HSE06 gives Ba2ZnAl2 (010) (Immm, #71) (13.7 Å slab) a workfunction of 3.08 eV.